First-principles data

HfSiC2 in P6_3mc, No. 186 was studied in DFT (PBEsol), where its G_Hill equals 57.10 GPa, its Young's modulus E in the Hill approximation equals 154.2 GPa, its elastic stiffness constant C11 equals 290.4 GPa, its elastic stiffness constant C12 equals 98.21 GPa and its elastic stiffness constant C13 equals 125.5 GPa.

Within MACE-MPA-0 (machine-learned potential), Ni2SnBi in P-6m2, No. 187 is found to have a G_Hill of 42.16 GPa, a Young's modulus E in the Hill approximation of 109.2 GPa, an elastic stiffness constant C11 of 137.4 GPa, an elastic stiffness constant C12 of 75.32 GPa, an elastic stiffness constant C13 of 61.22 GPa and an elastic stiffness constant C33 of 130.0 GPa.

Fe2CuAl in Pmmm, No. 47 was studied in MACE-MPA-0 (machine-learned potential), where its G_Hill equals 57.56 GPa, its Young's modulus E in the Hill approximation equals 152.2 GPa, its polycrystalline Poisson's ratio ν (Hill average) equals 0.322, its polycrystalline longitudinal elastic wave velocity v_l equals 5.640 km/s, its v_t (polycrystal) equals 2.889 km/s and its θ_D^el equals 418.8 K.

Within Stillinger-Weber (force field), Hg2Zn5S6Se in R3m is found to have a G_Hill of 25.99 GPa, a Young's modulus E in the Hill approximation of 70.46 GPa, an elastic stiffness constant C11 of 117.5 GPa, an elastic stiffness constant C12 of 61.71 GPa, an elastic stiffness constant C13 of 62.16 GPa and an elastic stiffness constant C33 of 125.9 GPa.